When a free-standing (112) film of 8 cation layers cut from tetragonal (P42/nmc) ZrO2 (indexed on a 3.6 × 3.6 × 5.2 Å cell, with 3 H2O taken up on each face per 37 Å² cell) is calculated with one-shot HSE06 on r2SCAN+rVV10 orbitals and geometries (remark: not checked against measurements; it may have no barrier to the lower form; some molecules are loosely bound and turn easily; sensitive to the arrangement of H; only metastable; the k-mesh can miss a band edge), the IP (average of both sides) is 8.02 eV, the electron affinity averaged over both surfaces is 1.98 eV and the calculated Eg (counting any surface states) is 6.03 eV.
We ran r2SCAN+rVV10 on a free-standing (100) film of 6 cation layers cut from polar orthorhombic (Pca21) Hf0.5Zr0.5O2 (polar axis c, Hf and Zr in alternate planes, with 2 × (O replaced by 2 F) on each face per 26 Å² cell) (remark: the same calculation in HSE06 missed its lab check; the k-mesh can miss a band edge) and found that its bulk-referenced ionization potential of the positively polarized surface is 9.35 eV and its bulk-based ionization potential (IP) of the negative polar face is 9.47 eV.
When a free-standing HfO2 slab (parent phase: tetragonal P42/nmc, orientation: (110), cation layers: 6) (indexing cell: 3.6 × 3.6 × 5.2 Å, surface substitution: 3 O by 2 N, substitutions per face: 1 per 26 Å² cell) is calculated with r2SCAN+rVV10 (remark: not checked against measurements; it may have no barrier to the lower form; only metastable; the k-mesh can miss a band edge), the IP (average of both sides) is 6.95 eV, the electron affinity averaged over both surfaces is 3.62 eV and the calculated Eg (counting any surface states) is 3.33 eV.